DFT results

| crystal | space group | theory | ΔE<sub>mix</sub> vs. P42/mnm LiO and P42/mnm NaO [meV per atom] |
|---|---|---|---|
| LiNa<sub>3</sub>O<sub>4</sub> | #38 | PBEsol | 23.14 |